With HSE06 on r2SCAN geometries, we obtain for an O atom (bonded to 1 Ga and 2 Zn at 1.80 to 2.02 Å) in amorphous gallium-zinc oxide (1:2 Ga:Zn) (pristine structure from quench run 2) (remark: such values missed their lab check; a learned potential made the glass) a nuclear quadrupole coupling constant C_Q of ¹⁷O of 5.19 MHz.
With optB88-vdW//rev-vdW-DF2, we obtain for O3 adsorbed on Rh(111) precovered with 1.3 acac per nm² (1.57 nm² cell, acac: acetylacetonate) (remark: the same calculation in rev-vdW-DF2 missed its lab check on clean surfaces; an adsorbed state may be short-lived; only a state on top of the layer, and a chemisorbed one may have been missed; it may split as it lands) an adsorption energy E_ads (negative = bound) of -0.62 eV.
With GGA-PBEsol, we obtain for the Ti vacancy on Si-terminated FeB-type TiSi(110) (top atoms shifted to the lowest form found in the cut's own cell) (remark: not checked against measurements; uses lower magnetic states in which it wasn't relaxed; this form of the face wouldn't be stable in equilibrium) an effective formation energy, measured from the perfectly stoichiometric bulk crystal at 300 °C of 0.80 eV.
With r2SCAN-D4//PBE0-D3(BJ), we obtain for the gas-phase reaction [ZnCl(OH)]2 → 2 ZnCl(OH) (remark: not checked against measurements) an enthalpy change of dissociation at 298 K of 168.2 kJ/mol.
With ωB97X-D3(BJ), we obtain for the gas-phase conversion of Ru(dmbd)(CO)2 into RuH(dmbd)I(CO)2 through oxidative addition of HI (dmbd: 2,3-dimethylbutadiene) (remark: a species has a lower, rearranged form; the path may end in a higher isomer of the product) a r_I–H (broken bond, product geometry) of 4.24 angstrom, a product Mayer bond order for the broken iodine–hydrogen bond of 0.03, a Ru-I distance in the product (new bond) of 2.73 angstrom, a Mayer bond order between the newly bonded Ru and I atoms in the product of 0.84, a Ru-H distance in the product (new bond) of 1.59 angstrom and a Mayer bond order between the newly bonded Ru and H atoms in the product of 0.79.
Calculations on the gas-phase reaction C2H3Cl⁻ (weakly bound complex) → CH2CCl⁻ + H (parent molecule: chloroethylene) with ωB97M-V//ωB97X-D3(BJ) (remark: not checked against measurements; the ion is at best metastable) yield a D(0 K) of 2.75 eV.
With r2SCAN-D4//ωB97X-D3(BJ), we obtain for the gas-phase dissociative ionization e⁻ + Mg(NH2)(OtBu) → Mg(OtBu) + NH2⁺ + 2 e⁻ (remark: not checked against measurements) a thermodynamic threshold energy at 0 K of 14.38 eV.
With HSE, we obtain for substitutional Zn on the Si site in 4H-SiC (space group P63mc) (4H, q = 0, S = 1, Si(h) site, approx. Cs symmetry) (remark: such values missed their lab check; not corrected for spin contamination; values under 150 MHz may be the supercell's) an electron spin dipole-dipole part of the fine-structure parameter D of 1906 MHz and a magnitude of the zero-field splitting parameter E (spin-spin contribution only) of 38 MHz.
Calculations on an O atom (bonded to C; 2.9 Å above the adsorbate-free surface's top heavy atom; one of 2 alike) of intact adsorbed Mo(CO)6 on bare monoclinic HfO2(-111) (coverage 0.76 per nm²) with r2SCAN ΔSCF on r2SCAN+rVV10 geometries (remark: its lab check passed, but had no case like this) yield an O 1s core-level binding energy (CLBE, from the surface's pre-adsorption vacuum level, aligned to one measured peak) of 538.25 eV, a ΔEB(O 1s) relative to the substrate line of 2.77 eV, an initial-state O 1s chemical shift referenced to the substrate signal of 2.09 eV and a final-state contribution to the O 1s core-level shift relative to the substrate peak of 0.68 eV.
With ωB97M-V/C-PCM//B3LYP-D4, we obtain for the aqueous Si(OH)2F-OSiH3 + HCl reaction (Si–O cleavage, SiO2 cluster model) (direct mechanism with no adduct intermediate, 3 additional explicit waters, preformed etchant complex at 1 mol/L) (remark: this method missed its lab check; the change with temperature is unreliable) a log10 of the Eyring rate constant per bond (s⁻¹) at 80 °C and 1 M preassociated etchant of -0.7.
Calculations on the reaction Ge2H6(g) + H* → GeH3* + GeH4(g) (exchange with a surface group; the molecule's Ge atom gives one of its own H atoms to the leaving group, and takes the surface's) at a surface Ge atom on H-covered Ge(111) (1.25 nm² cell) with HSE06-D3(BJ)//r2SCAN+rVV10 (remark: not checked against measurements; the saddle covers only part of the step) yield an activation energy from the adsorbed state of 1.55 eV, a transition-state energy relative to the separated reactants of 1.18 eV, a backward barrier from the adsorbed products of 1.80 eV and a ΔE‡_overall, largest rise from any state to a subsequent one, desorption step included of 1.55 eV.
Calculations on the surface reaction Ir(C2H5)F5_ads → IrF5_ads + C2H5_ads at the Al/Ir-terminated (110) surface of IrAl with RPBE//rev-vdW-DF2 (remark: this method puts whole depositions too far uphill) yield a reaction energy relative to isolated adsorbed species, without coadsorbate interactions of -0.76 eV.
Calculations on the band of the bend of CH bonded to two C and Hf (mixed with the C-C stretch of CH bonded to two C and Hf; O-C stretch of CH3 bonded to O; the 2nd highest in wavenumber of 5 such; 6 modes per cell) at the reacting site after the step O-H* + Hf(MeCp)2Me(OMe) → O-Hf(MeCp)2(OMe)* + CH4 on (101) surface of α-cristobalite SiO2 with 4.9 Q³ silanols/nm² (cell area 1.6 nm²) with r2SCAN+rVV10 (remark: such values missed their lab check in r2SCAN+rVV10; the product may have lower forms) yield an intensity-weighted harmonic frequency ΣI_iω_i/ΣI_i of 1066 cm^-1 and a harmonic frequency with H replaced by D of 885 cm^-1.
With r²SCAN, we obtain for the N-terminated rock-salt TiN(111) / C11b MoSi2(110) junction (stack order bottom → top, 7:3 coincidence-lattice match, strained by at most 0.6%, twist angle 19° between consecutive crystals' close-packed rows) (remark: an idealized interface) an interlayer spacing (between the lower TiN and the upper MoSi2) of 1.66 Å, a minimum interatomic distance d_min(N–Si) from the lower TiN slab to the upper MoSi2 slab of 1.82 angstrom, a minimum interatomic distance d_min(N–Mo) from the lower TiN slab to the upper MoSi2 slab of 2.11 angstrom, a minimum interatomic distance d_min(Ti–Si) from the lower TiN slab to the upper MoSi2 slab of 2.98 angstrom and a minimum interatomic distance d_min(Ti–Mo) from the lower TiN slab to the upper MoSi2 slab of 2.80 angstrom.
Calculations on Ni5Ga3Sn2 (space group Cmcm) (r2SCAN cell and atomic positions, with b > c > a) with PBEsol + Boltzmann transport with a constant relaxation time (remark: the same calculation in r2SCAN missed its lab check on Hall coefficients for a constant mean free path; so anisotropic that a polycrystal's value can lie far from the mean) yield a low-field ordinary Hall constant at 295 K for a field applied along the a direction (positive if hole-like) of 2.51 ×10⁻¹⁰ m³/C, an initial slope dρ_H/dB of the ordinary Hall resistivity for B ∥ b at 295 K (negative if electron-like) of 0.828 ×10⁻¹⁰ m³/C, an ordinary Hall coefficient R0 in the low-field limit (T = 295 K, H ∥ c, negative for electrons) of 1.22 ×10⁻¹⁰ m³/C and an orientation-averaged normal Hall coefficient at 295 K (low field, negative for n-type conduction) of 1.52 ×10⁻¹⁰ m³/C.
With r2SCAN+rVV10, we obtain for one H2 molecule in organosilicate glass (SiCOH) with one methyl group to each Si (modelled as Si22C22O33H66) (at one cell's bottleneck, centred 2.13 Å from the nearest atom of the undisturbed glass, closest contact H to H 2.26 Å) (remark: the glass is a bond-switching model) a hop length d over the migration barrier of 0.8 angstrom, a maximum net host-atom displacement Δr_max for the jump of 3.3 angstrom, a barrier height of that single hop above the higher of its two minima, at coarser numerical settings of 0.17 eV and a single-hop migration barrier from the deeper site (coarser settings) of 0.18 eV.
With transition-state theory on optB88-vdW//r2SCAN+rVV10, we obtain for the reaction [C6H6N]* + GaMe3 → Me* + [C6H6N]GaMe2 (GaMe3 = trimethylgallium) at a full inhibitor layer of aniline (bound by aniline + OH* → C6H6N* + H2O; 4.5 per nm²), less one molecule per cell, on amorphous Al2O3 with 7.2 OH/nm² (10 Pa gas pressure, 1.11 nm² cell) (remark: not checked against measurements; an unconfirmed saddle; one patch of a glass that a learned potential made; the slab has a lower form; with estimated vibrations) a log10 of net reaction events per site per second at 150 °C, disregarding competing reactions of -7.1, a log10 of net reaction events per site per second at 250 °C, disregarding competing reactions of -6.4 and a log10 of net reaction events per site per second at 350 °C, disregarding competing reactions of -5.9.
Calculations on substitutional N on the O site in amorphous In-Zn-O (In:Zn = 1:1) (at an O site with original bond lengths of 1.86 and 1.88 Å (Zn–O) and 2.07 Å (In–O)) with DD-PBE0 (remark: a learned potential made the glass; not checked against measurements, and a related check on crystals missed; one site in one model) yield an Ec − ε(+/−) of 0.78 eV and an ε(+/−) − Ev of 1.78 eV.
Calculations on O2 adsorbed on Ru(10-15) precovered with 8.9 O per nm² (1.35 nm² cell) with rev-vdW-DF2 (remark: the layer rearranges into a higher form than its reference, and a lower one may exist; the search may have missed a lower arrangement of the layer) yield a total net Bader charge summed over the adsorbate atoms of -0.61 e, a ΔWF on adsorption of -0.06 eV and a maximum harmonic vibrational wavenumber of the adsorbate of 896 cm^-1.
With RPBE//rev-vdW-DF2, we obtain for CH3OH adsorbed on Si-terminated NiSi2(111) (remark: the same calculation in rev-vdW-DF2 missed its lab check) an adsorption energy E_ads (negative = bound) of 0.02 eV and an E_form (ref. CH4(g), H2O(g), H2(g)) of 1.31 eV.
With scalar-relativistic r2SCAN, we obtain for an isolated neutral Kr–Ta atom pair (lowest state found, referenced to the free atoms) (remark: not checked against measurements; lacks spin-orbit coupling, which matters here) a pair interaction energy at an interatomic distance of 3 Å of 0.109 eV, a pair interaction energy at an interatomic distance of 3.25 Å of 0.049 eV and a pair interaction energy at an interatomic distance of 3.5 Å of 0.019 eV.
With HSE, we obtain for interstitial Ti in h-BN (space group P63/mmc) a dNN(Ti–N) at q = +2 of 2.27 angstrom, a dNN(Ti–N) at q = +1 of 2.30 angstrom, a dNN(Ti–B) at q = 0 of 2.25 angstrom and a dNN(Ti–B) at q = -1 of 2.25 angstrom.
Calculations on the gas-phase dissociative electron attachment e⁻ + SbF3 → SbF2 + F⁻ with B2GP-PLYP-D3(BJ)//ωB97X-D3(BJ) (remark: not checked against measurements) yield a thermodynamic threshold energy at 0 K of 1.58 eV.
With RPBE, we obtain for Ti replacing Al at the metastable configuration of the θ-CuAl2 Σ5 (310)[001] symmetric tilt GB (one segregated atom for every 0.91 nm² of boundary) (remark: not checked against measurements) a Rice-Wang strengthening energy per solute atom (positive = strengthening, negative = embrittling), solute in its most stable site on either fracture surface of 0.69 eV.
With PBE0-D4//rev-vdW-DF2, we obtain for W2Br8S2 in the solid state (molecular solid, P21/c, 2 f.u. per primitive cell) (remark: the same calculation in rev-vdW-DF2 missed its lab check on differences between like compounds; melting and decomposition are ignored; the crystal's vibrations may need more k-points) a decimal logarithm of the saturated vapour pressure in Pa at 25 °C of -3.9, a decimal logarithm of the saturated vapour pressure in Pa at 75 °C of -1.2, a decimal logarithm of the saturated vapour pressure in Pa at 125 °C of 0.8, a decimal logarithm of the saturated vapour pressure in Pa at 175 °C of 2.4 and a sublimation point at 1 Torr of 440 K.
Calculations on pseudomorphic Pt/Ir(111) (2 monolayers) with r2SCAN+rVV10 yield a work function of 5.82 eV, a minimum interatomic distance between the first monolayer and substrate Ir of 2.75 angstrom, a QTAIM (Bader) charge per atom of the first layer of -0.01 e, a size of the outermost atomic layer's Hirshfeld spin moment, per atom of 0.00 μB and a top-layer d-band center, εd − EF of -2.46 eV.
Calculations on substitutional Cr on the Mo site in rhombohedral MoS2 with r2SCAN+rVV10 with HSE06 band edges (remark: this method missed its lab check) yield a highest stable charge state of 0.00 e and a lowest stable net charge of -1 e.
With rev-vdW-DF2, we obtain for the adsorbed Ta(HBr)(NH) species on the N-terminated (10-11) facet of ε-phase TaN a shortest Ta–N bond length between adsorbate and surface of 2.04 angstrom, a shortest Ta_ads–Ta_surf distance of 2.75 angstrom, a shortest N–Ta bond length between adsorbate and surface of 2.15 angstrom, an internal Ta-Br bond length of the adsorbate of 2.66 angstrom, an internal Br-H bond length of the adsorbate of 1.53 angstrom and an internal Ta-N bond length of the adsorbate of 2.02 angstrom.
With r2SCAN + Boltzmann transport with a constant relaxation time, we obtain for Y2Al3Si2 (space group C2/m) (r²SCAN geometry, b < c < a setting) (remark: this method missed its lab check on Hall coefficients for a constant mean free path) an orientation-averaged normal Hall coefficient at 295 K (low field, negative for n-type conduction) of 4.91 ×10⁻¹⁰ m³/C.
Calculations on F atom transfer from adsorbed RuF5 to the Al-terminated RuAl(100) surface, leaving RuF4* with rev-vdW-DF2 (remark: this method missed its lab check; it probably has a faster way to split) yield an Ea from the adsorbed reactant of 0.65 eV and a saddle-point energy with respect to the gaseous reactant of -8.28 eV.
Calculations on Ga on As's site near the interface of pseudomorphic Al0.25Ga0.75As on GaAs(001) (4.9 Å from interface 1 on the Al0.25Ga0.75As side, at a site with 1 Al and 3 Ga nearest neighbours) with HSE (remark: one site in one model; shallow levels aren't counted) yield a lowest-energy charge state with the Fermi level at the GaAs valence band edge of 1 e and a lowest-energy charge state with the Fermi level at the GaAs CBM of -2 e.
Calculations on pseudomorphic Mg/W(100) with RPBE (remark: the same calculation in r2SCAN+rVV10 missed its lab check on wetting) yield a wetting energy per atom for monolayer 1 (relative to unstrained bulk metal, negative if wetting is favorable) of -1.21 eV, a film growth energy per atom for monolayer 2, referenced to the relaxed bulk metal of 0.03 eV, a film growth energy per atom for monolayer 3, referenced to the relaxed bulk metal of 0.05 eV, a change in surface energy on adding the first monolayer, relative to the bulk metal of -1.90 J/m^2, a −E_ads per atom for the first monolayer, relative to free atoms (positive = bound) of 2.55 eV and an energy of the substrate-capped first monolayer relative to the uncapped overlayer, per film atom of 3.40 eV.